Relaxed structures from a DFT study of these cases:
- cleavage on the (100) plane of BaZrO3 (Pm-3m); cubic perovskite structure
- the (100) surface of BaZrO3 (Pm-3m); cubic perovskite structure, cut between atomic planes 2.10 Å apart, with Zr and O outermost on one side and Ba and O on the other

They can include metastable forms, forms that only their symmetry keeps from distorting, and reference structures, such as a clean host or a free molecule. Many lattices were held, and may come from another functional. Learned potentials proposed many of the starting structures, and made any amorphous part.

The crystal (BaZrO3), relaxed in r2SCAN with the lattice free:
{"group": "Pm-3m", "cell": {"a": 4.205}, "sites": [["Ba", "1a", 0, 0, 0], ["O", "3c", 0, 0.5, 0.5], ["Zr", "1b", 0.5, 0.5, 0.5]]}

A slab (4 Ba, 12 O and 4 Zr atoms), relaxed in r2SCAN with the first 5 atoms held:
20
Lattice="4.2055 0 0 0 4.2055 0 0 0 27.2" pbc="T T F"
O 2.103 0 12.558
O 0 2.103 12.558
Zr 2.103 2.103 12.558
Ba 0 0 14.661
O 2.103 2.103 14.661
O 2.103 2.103 6.269
Ba 0 0 6.412
O 2.103 0 8.337
O 0 2.103 8.337
Zr 2.103 2.103 8.309
Ba 0 0 10.493
O 2.103 2.103 10.463
O 2.103 0 16.749
O 0 2.103 16.749
Zr 2.103 2.103 16.741
O 2.103 2.103 18.871
Ba 0 0 18.959
O 2.103 0 20.885
O 0 2.103 20.885
Zr 2.103 2.103 20.85

The crystal (BaZrO3), relaxed in PBEsol with the lattice free:
{"group": "Pm-3m", "cell": {"a": 4.182}, "sites": [["Ba", "1a", 0, 0, 0], ["O", "3c", 0, 0.5, 0.5], ["Zr", "1b", 0.5, 0.5, 0.5]]}

A slab (8 Ba, 24 O and 8 Zr atoms), relaxed in r2SCAN with the first 10 atoms held:
40
Lattice="4.2055 -4.2055 0 4.2055 4.2055 0 0 0 27.2" pbc="T T F"
Zr 2.103 -2.103 12.558
O 4.205 -2.103 12.558
O 2.103 0 12.558
O 6.308 0 12.558
Zr 2.103 2.103 12.558
O 4.205 2.103 12.558
O 2.103 -2.103 14.661
Ba 0 0 14.661
Ba 4.205 0 14.661
O 2.103 2.103 14.661
O 2.103 -2.103 6.273
O 2.103 2.103 6.273
Ba 0 0 6.406
Ba 4.205 0 6.406
Zr 2.103 -2.103 8.308
O 4.205 -2.103 8.341
O 2.103 0 8.341
O 6.308 0 8.341
Zr 2.103 2.103 8.308
O 4.205 2.103 8.341
O 2.103 -2.103 10.468
Ba 0 0 10.486
Ba 4.205 0 10.486
O 2.103 2.103 10.468
Zr 2.103 -2.103 16.736
Zr 2.103 2.103 16.736
O 4.205 -2.103 16.754
O 2.103 0 16.754
O 6.308 0 16.754
O 4.205 2.103 16.754
O 2.103 -2.103 18.872
O 2.103 2.103 18.872
Ba 0 0 18.954
Ba 4.205 0 18.954
Zr 2.103 -2.103 20.847
Zr 2.103 2.103 20.847
O 4.205 -2.103 20.891
O 2.103 0 20.891
O 6.308 0 20.891
O 4.205 2.103 20.891

A slab (8 Ba, 24 O and 8 Zr atoms), relaxed in r2SCAN with the first 10 atoms held:
40
Lattice="4.2055 -4.2055 0 4.2055 4.2055 0 0 0 27.2" pbc="T T F"
Zr 2.103 -2.103 12.558
O 4.205 -2.103 12.558
O 2.103 0 12.558
O 6.308 0 12.558
Zr 2.103 2.103 12.558
O 4.205 2.103 12.558
O 2.103 -2.103 14.661
Ba 0 0 14.661
Ba 4.205 0 14.661
O 2.103 2.103 14.661
O 2.256 -2.125 6.277
O 6.151 -2.101 6.277
Ba 4.205 -4.112 6.382
Ba 4.215 -0.049 6.385
Zr 2.103 -2.096 8.307
Zr 6.312 -2.096 8.308
O 2.296 0.003 8.33
O 6.115 0.003 8.343
O 4.206 2.295 8.257
O 4.206 -2.293 8.42
Ba 4.206 -0.005 10.489
O 2.136 2.105 10.463
O 6.276 2.11 10.464
Ba 4.206 4.203 10.49
Zr 2.102 -2.102 16.737
Zr 2.103 2.103 16.737
O 4.205 -2.113 16.754
O 2.113 0.001 16.753
O 6.297 0 16.754
O 4.205 2.114 16.753
O 2.102 -2.102 18.872
O 2.103 2.103 18.872
Ba 4.205 -4.205 18.954
Ba 4.205 0.001 18.954
Zr 2.102 -2.102 20.848
Zr 6.308 -2.102 20.848
O 4.205 -2.101 20.891
O 2.101 0.001 20.89
O 6.309 0.001 20.89
O 4.205 2.103 20.891
